Computed values

Crystal  Symmetry  Case  Functional  Remark  Result
(011̄) Te₅Ti₃ surface  No. 2  top layer a half layer of Ti, then 5 Te, Ti and 3 Ti  r2SCAN+rVV10  -  surface energy 0.49 J/m2
(110) spinel Sc₂Se₄Zn surface  -  top layer a half layer of ScSe₂, then ZnScSe₂  r2SCAN  -  calculated gap at face 0.52 eV
(100) rutile-type chromium dioxide surface  -  top layer O, then Cr  r2SCAN  -  tensile surface stress averaged over directions 2.0 N/m
BiGa₂S₄  No. 126  v_Ga defect, Wyckoff 4d, x = 0.25, y = 0.75, z = 0  r2SCAN with HSE06 band edges  further charges may be stable  zero phonon line (hole capture at charge -2) 1.87 eV; relaxation energy (hole capture at charge -2) 1.20 eV; mean phonon energy (hole capture at charge -2) 9 meV; lower bound on the Huang Rhys factor (hole capture at charge -2) 140.6; classical barrier to nonradiative capture (hole capture at charge -2) 0.09 eV; emission peak if radiative (hole capture at charge -2) 0.67 eV
(103) La₂O₂Pt surface  No. 139  top layer O, then La, from the bulk band edges  r2SCAN  -  electron affinity 2.39 eV
Sr₀.₃₅Ca₀.₆₅WO₄  No. 88  randomly mixed alloy  HSE06  -  gaps to the conduction edge at other points (near k = (0.36, 0.54, 0)) 6.04 eV
(0001) Cu₂HfP₂ surface  No. 164  top layer Cu, then P  r2SCAN  -  surface energy 0.70 J/m2
(001) CaCo₂P₂ surface  No. 139  top layer Ca, then P and, on the other side, top layer P, then 2 Co  r2SCAN  -  mean surface energy 1.13 J/m²; mean tensile surface stress averaged over directions 1.6 N/m